DFT results

According to r²SCAN+rVV10, wurtzite CaO alloyed with Zn, 1 Zn for Ca in 16 formula units (stress-free cell, symmetry Pm) (remark: not checked against measurements; the wurtzite cell's phonons weren't tested) has a mean Ca–X distance (X = bonded atom) of 2.311 Å, an effective coordination number of Ca of 4.9, a mean Zn–X distance (X = bonded atom) of 2.106 Å and an effective coordination number of Zn of 4.